We ran r2SCAN on ZrHfC₂(101̄0) surface in R3̄m (slab thickness = 4.7 Å) and found that its work function is 3.92 eV. We ran vdW-DF-cx on the (111) surface of L12 Ni3Fe in Pm-3m (4.1 Å film) and found that its work function is 4.96 eV.